{"compound": "ScAgCuGa", "space_group": "F-43m", "method": "r2SCAN", "mean atomic volume [Å³/atom]": 16.1}
{"compound": "CaMnAgGe2", "space_group": "F222", "method": "r2SCAN", "mean atomic volume [Å³/atom]": 19.8}
{"compound": "Cd2ZnSe3", "space_group": "I-4m2", "system": "P = 1.5 GPa", "method": "PET-OMat-S+D3(BJ) (machine-learned potential)", "mean atomic volume [Å³/atom]": 25.9}
{"compound": "Ca2SbF", "space_group": "Pmmn", "method": "r2SCAN", "mean atomic volume [Å³/atom]": 25.3}